- Ta2Se5 (Pmmn), -3% biaxial strain in the (001) plane: HSE06+D3 theoretical energy gap 1.14 eV
- TaSi2 (C2/m): r2SCAN min. Si–1NN distance 2.517 Å, longest Si bond length in the first coordination shell 2.807 Å
- SnPb2Si13 (P-42m), on the lattice of SnGe2Si13: r2SCAN mean nearest-neighbour distance 2.359 Å, ⟨d_NN⟩ (Pb site, 4-fold coordination) 2.530 Å
- Ca6CrSO7 (F-43m): r2SCAN spin polarisation in the vicinity of the Fermi level 99.99 %, max. atomic spin moment m_s 1.979 μ_B